MgTi2Pd4Zn (space group No. 166), neutral zinc vacancy defect, 32-atom simulation cell by HISS → average DOS within approximately ±0.4 eV of the Fermi level 0.594 states/eV per atom
Sr3La3ScSe8 (space group No. 166), neutral lanthanum vacancy defect, 30-atom simulation cell by AM05 → average DOS within approximately ±0.4 eV of the Fermi level 0.201 states/eV per atom
TaSi2C3 (space group No. 36), (110)-oriented surface, 4.9 Å thick by DFT-r2SCAN → surface energy σ 2.41 J m-2
Ba3Zr2PbO9 (space group No. 164), substitutional scandium impurity at the zirconium site, substitution level 1/6 by MACE-MPA-0 (machine-learned potential) → substitution energy 1.55 eV